Computed values

Task: estimate the PBEsol on HSE06 geometries result for a substitutional Ag atom in Si (charge -2, spin 1/2, about C1 symmetry, nucleus: Si with 4 Si at 2.36 to 2.37 Å, 5.84 Å from the atom with the most spin).
Answer: net unpaired spin inside the atomic Voronoi polyhedron 0.033 electrons